compound  space group  system  functional  remark  isotropic hyperfine coupling constant of ¹⁷⁷Hf [MHz]  axial hyperfine constant b of hafnium-177 with A∥ = a + 2b [MHz]
monoclinic HfO2  P21/c  W_i, charge +3, spin 1/2, about C1 symmetry, nucleus: Hf with 7 O at 2.07 to 2.21 Å, 2.85 Å from the atom with the most spin  PBEsol on HSE06 geometries  hardly checked against measurements for such a metal; the isotropic part lacks core polarization  2.20  4.64